DFT results

Crystal	System	Functional	Remark	Result
Cu2O(100) with 5.6 bridging OH per nm² (a model of copper's native oxide), carrying the product of Mo(cht)(CO)3 → Mo(cht)(CO)2* + CO	H2 adsorbed, 1.43 nm² cell	r²SCAN+rVV10	not checked against measurements; the reference surface relaxed to a lower form	molecular adsorption energy (negative if bound) -0.10 eV
pristine Cu(111)	reaction HfCl4 → HfCl3* + Cl* at a full inhibitor layer of pyridine (bound by pyridine → C5H4N* + ½ H2; 4.7 per nm²), less one molecule per cell,, 1.48 nm² cell, gas at 10 Pa	transition-state theory on r²SCAN+rVV10	not checked against measurements; from a constrained structure, not a true saddle; the inhibitors move aside, over an unknown barrier; the top may be a constrained point on the way into the layer; with estimated vibrations	log10 of the reverse rate constant in s⁻¹ at 250 °C 11.1
clean TiN(100)	MoCl5 adsorbed on a full inhibitor layer of CF3C2H4SH (bound by CF3C2H4SH → C3H4SF3* + ½ H2; 5.6 per nm²), less one molecule per cell,, 1.78 nm² cell	rev-vdW-DF2//r²SCAN+rVV10	not checked against measurements; its electronic state is in doubt	molecular adsorption energy (negative if bound) -0.41 eV
a-SiO2 (4.1 OH/nm²)	reaction O-H* + Ru(acac)2(CO)2 → O-Ru(acac)(CO)2* + Hacac (Ru(acac)2(CO)2 = bis(acetylacetonato)dicarbonylruthenium) at a full inhibitor layer of (dimethylamino)trimethylsilane (bound by SiMe3(NMe2) + H* → SiC3H9* + C2H7N; 2.8 per nm²), less one molecule per cell,, 1.45 nm² cell, gas at 10 Pa	transition-state theory on ωB97M-V//r²SCAN+rVV10	not checked against measurements; from a constrained structure, not a true saddle; one patch of a glass that a learned potential made; the slab has a lower form; the top may be a constrained point on the way into the layer; with estimated vibrations	log10 of the reverse rate constant in s⁻¹ at 250 °C 10.9; log10 of the reaction probability at 250 °C -9.3
Si(100)-(2×1), with one H on each dimer atom, carrying the product of Ru(PhEt)(Et-chd) → Ru(PhEt)* + Et-chd	reaction RuH(PhEt)* + H2 → RuH2(PhEt·H)*, 1.18 nm² cell, gas at 10 Pa	transition-state theory on rev-vdW-DF2//r²SCAN+rVV10	not checked against measurements; a lower path may exist; the path runs on past a lower product; the precursor's own reaction is doubtful; the product can fall back, so it assumes a further step that takes 1 s; with estimated vibrations	base-10 logarithm of the per-site net rate in s⁻¹ at 150 °C, assuming no competing reactions -22.4; base-10 logarithm of the per-site net rate in s⁻¹ at 250 °C, assuming no competing reactions -20.0; base-10 logarithm of the per-site net rate in s⁻¹ at 350 °C, assuming no competing reactions -18.3; base-10 logarithm of the per-site net rate in s⁻¹ at 450 °C, assuming no competing reactions -17.1
a-Al2O3 (7.2 OH/nm²)	reaction SiMe2Cl2 → SiMe2Cl* + Cl* (with one of the surface's OH pulled off it and onto the Si in the product's settled form, so that the unit has no bond to the surface; SiMe2Cl2 = dichlorodimethylsilane), 1.11 nm² cell	rev-vdW-DF2//r²SCAN+rVV10	r2SCAN+rVV10 missed its lab check on barriers; a lower path may exist; one patch of a glass that a learned potential made; the slab has a lower form	surface reaction barrier starting from the adsorbed state 1.17 eV; E_TS relative to the separated reactants 0.36 eV
amorphous MoO3 with 4.1 OH per nm² (a model of molybdenum's native oxide), carrying the product of O-H* + Ru(EtCp)2 → O-Ru(EtCp)* + EtCpH	reaction Ru(EtCp)* + H2 → RuH* + EtCpH, 1.46 nm² cell	rev-vdW-DF2//r²SCAN+rVV10	not checked against measurements; one patch of a glass that a learned potential made	reaction energy from the separated reactants to the separated products 2.03 eV
hydroxylated monoclinic HfO2(-111), with 2.3 terminal OH and 2.3 bridging OH per nm²	reaction O-H* + HfCl4 → O-HfCl3* + HCl at a full inhibitor layer of aniline (bound by aniline + OH* → C6H6N* + H2O; 4.6 per nm²), less one molecule per cell,, 1.31 nm² cell	r²SCAN+rVV10	not checked against measurements	E_TS relative to the separated reactants 0.23 eV; surface reaction barrier starting from the adsorbed state 0.91 eV; inhibitor-induced shift in transition-state energy (inhibited minus uninhibited surface, each at its best site) 2.72 eV; reaction energy to the adsorbed products, relative to the separated reactants 0.17 eV; reaction energy from the separated reactants to the separated products -0.38 eV